Simulation summary

Crystal, Symmetry, Case, Functional, Relative volume variation [%]
distorted-rutile niobium dioxide, I4_1/a, at 1.5 GPa, HSE, -0.560
Al3Ga5S3Se5, P3m1, at 1.5 GPa, r2SCAN+D3(BJ), -4.164
tantalum disulfide, R-3m, at 6 GPa, r2SCAN+D3(BJ), -8.982
Co3Ni4, I4/mmm, at 4 GPa, GGA-PBEsol, -1.626
TaPd6Zn, P4/mmm, at 6 GPa, r²SCAN, -2.849
nitronium nitrate (N2O5), P63/mmc, at 1 GPa, HSE06+D3, -4.305
Co2MoTi, I4/mmm, at 5 GPa, r²SCAN, -2.071
WNb2S6, P-6m2, at 0.5 GPa, r2SCAN+D3(BJ), -1.154
lithium hexafluorohafnate, P-31m, at 9 GPa, r²SCAN, -9.729
Br5Cs2OTa, I4mm, at 3 GPa, HSE, -17.38
La2MoO6, I-42m, at 6 GPa, r²SCAN, -4.895
GeMg4O5, I4/mmm, at 10 GPa, r²SCAN, -5.641
Co4Ir3Rh, P4mm, at 1.5 GPa, r²SCAN, -0.543
Ga3Al2N4P, R3m, at 9 GPa, r²SCAN, -4.979
C2Hf3Mo2N3, R3m, at 2.5 GPa, r²SCAN, -0.978
AgCl6RbSi, P312, at 4 GPa, HSE, -16.95
AlB2N2P, P3m1, at 6 GPa, HSE, -2.571
Ru5Pt2Si2Ge2, P3m1, at 15 GPa, r²SCAN, -6.021
BNi4Y, P6/mmm, at 7.5 GPa, r²SCAN, -3.909
MgMnSe2, P-4m2, at 3 GPa, GGA-PBEsol, -5.038
MoAlO2, R-3m, at 4 GPa, r²SCAN, -1.787
Ag3Cu2NiSn2, R3m, at 12 GPa, r²SCAN, -8.373
B4Ga3N4P3, R3m, at 1.5 GPa, r2SCAN+rVV10, -1.480
Ge2Si5C, P3m1, at 3 GPa, r²SCAN, -2.855